Computed values

## otherwise H-covered Si(001)-2×1, band of the bend of GeH bonded to two Si (the lower in wavenumber of 2 such; one mode per cell) at the reacting site after the step Cl* + H* → HCl(g) (with both atoms from the first of two neighbouring top atoms that aren't dimerised (SiH-Cl and GeH-H); each site atom also has an outer H), 2.4 nm² cell
r2SCAN+rVV10 results
remark: the product may have lower forms
vibrational frequency in the harmonic approximation: 490 cm-1
harmonic wavenumber ν̃ of the deuterated analogue (D instead of H): 347 cm-1

## α-quartz silica (space group P3_221), B in an interstitial position, charge +1, C1 symmetry, local vibrational mode: the 3rd highest of 3, mainly a stretch of O-B, in a phonon gap
PBEsol at r2SCAN's lattice results
remark: its lab check passed, but had no case like this; the structure may be metastable in r2SCAN; may lie within the host's longitudinal optical band
vibrational frequency in the harmonic approximation: 905 cm-1